Computed values

- wurtzite AlN co-doped with Sr (8.33% of cation sites) and Hf (8.33% of cation sites), stress-free, Al40Sr4Hf4N48 SQS supercell, one configuration: r2SCAN+rVV10 piezoelectrically stiffened longitudinal sound velocity along the c axis 8.62 km s⁻¹
- wurtzite Al0.75Sc0.25N with substitutional Be (2.08% of cations) and substitutional O (2.08% of anions), stress-free, Al35Sc12BeN47O SQS supercell, one configuration: HSE06 piezoelectrically stiffened longitudinal sound velocity along the c axis 9.32 km s⁻¹
- lutetium-doped wurtzite Al0.67Sc0.33N (16.7% of cation sites), stress-free, Al24Sc16Lu8N48 SQS supercell, one configuration: LDA piezoelectrically stiffened longitudinal sound velocity along the c axis 6.74 km s⁻¹
- wurtzite GaN co-doped with Zn (16.7% of cation sites) and Hf (16.7% of cation sites), (0001) film, +2% biaxial strain, one Ga32Zn8Hf8N48 SQS: r2SCAN+rVV10 (remark: not checked against measurements) piezoelectrically stiffened longitudinal sound velocity along the c axis 6.28 km s⁻¹
- wurtzite GaN co-doped with Sr (8.33% of cation sites) and Si (8.33% of cation sites), stress-free, Ga40Sr4Si4N48 SQS supercell, one configuration: HSE06 (remark: not checked against measurements) piezoelectrically stiffened longitudinal sound velocity along the c axis 7.62 km s⁻¹
- indium-doped wurtzite GaN (8.33% of cation sites), (0001) film, +2% biaxial strain, one Ga44In4N48 SQS: PBEsol (remark: not checked against measurements) piezoelectrically stiffened longitudinal sound velocity along the c axis 7.44 km s⁻¹
- wurtzite AlN with La on 8.33% of the cation sites, (0001) film at +3% biaxial strain, one quasi-random Al44La4N48 cell: PBEsol (remark: not checked against measurements) piezoelectrically stiffened longitudinal sound velocity along the c axis 8.92 km s⁻¹
- wurtzite AlN with substitutional Mg on 6.25% of cations, charge-compensated by N vacancies on 2.08% of the N sublattice, stress-free, Al45Mg3N47 SQS supercell, one configuration: r2SCAN+rVV10 piezoelectrically stiffened longitudinal sound velocity along the c axis 10.77 km s⁻¹
- indium-doped wurtzite Al0.83Sc0.17N (2.08% of cation sites), stress-free, Al39Sc8InN48 SQS supercell, one configuration: LDA piezoelectrically stiffened longitudinal sound velocity along the c axis 9.49 km s⁻¹
- wurtzite GaN co-doped with Zn (25% of cation sites) and Nb (12.5% of cation sites), stress-free, Ga30Zn12Nb6N48 SQS supercell, one configuration: HSE06 (remark: not checked against measurements) piezoelectrically stiffened longitudinal sound velocity along the c axis 7.12 km s⁻¹
- BeO in the B4 (wurtzite) structure, fully relaxed cell: r2SCAN (remark: not checked against measurements) piezoelectrically stiffened longitudinal sound velocity along the c axis 12.87 km s⁻¹
- lanthanum-doped wurtzite GaN (41.7% of cation sites), stress-free, Ga28La20N48 SQS supercell, one configuration: LDA (remark: not checked against measurements) piezoelectrically stiffened longitudinal sound velocity along the c axis 5.35 km s⁻¹
- wurtzite Al0.67Sc0.33N with Hf on 4.17% of the cation sites and C on 4.17% of the anion sites, stress-free, one quasi-random Al30Sc16Hf2C2N46 cell: r2SCAN piezoelectrically stiffened longitudinal sound velocity along the c axis 8.20 km s⁻¹
- wurtzite GaN with substitutional Zn on 18.8% of cations, charge-compensated by N vacancies on 6.25% of the N sublattice, stress-free, Ga39Zn9N45 SQS supercell, one configuration: LDA (remark: not checked against measurements; the gap is narrow, which makes responses unsure) piezoelectrically stiffened longitudinal sound velocity along the c axis 7.40 km s⁻¹
- wurtzite ZnO doped with Si (4.17% of cation sites), charge-compensated by cation vacancies (4.17% of cation sites), stress-free, Zn44Si2O48 SQS supercell, one configuration: r2SCAN (remark: not checked against measurements) piezoelectrically stiffened longitudinal sound velocity along the c axis 6.23 km s⁻¹
- magnesium-doped wurtzite BeO (25% of cation sites), stress-free, Be36Mg12O48 SQS supercell, one configuration: r2SCAN+rVV10 (remark: not checked against measurements) piezoelectrically stiffened longitudinal sound velocity along the c axis 10.52 km s⁻¹
- wurtzite GaN co-doped with Li (2.08% of cation sites) and Hf (4.17% of cation sites), stress-free, Ga45Hf2LiN48 SQS supercell, one configuration: LDA (remark: not checked against measurements) piezoelectrically stiffened longitudinal sound velocity along the c axis 7.65 km s⁻¹
- wurtzite Zn0.67Mg0.33O doped with Ti (2.08% of cation sites), charge-compensated by cation vacancies (2.08% of cation sites), stress-free, Zn30Mg16TiO48 SQS supercell, one configuration: r2SCAN (remark: not checked against measurements) piezoelectrically stiffened longitudinal sound velocity along the c axis 6.47 km s⁻¹
- erbium-doped wurtzite GaN (8.33% of cation sites), stress-free, Ga44Er4N48 SQS supercell, one configuration: PBEsol (remark: not checked against measurements) piezoelectrically stiffened longitudinal sound velocity along the c axis 7.12 km s⁻¹
- wurtzite Al0.83Sc0.17N with Ga on 16.7% of the cation sites, stress-free, one quasi-random Al32Sc8Ga8N48 cell: HSE06 piezoelectrically stiffened longitudinal sound velocity along the c axis 9.29 km s⁻¹
- antimony-doped wurtzite AlN (33.3% of cation sites), stress-free, Al32Sb16N48 SQS supercell, one configuration: LDA (remark: the gap is narrow, which makes responses unsure) piezoelectrically stiffened longitudinal sound velocity along the c axis 7.32 km s⁻¹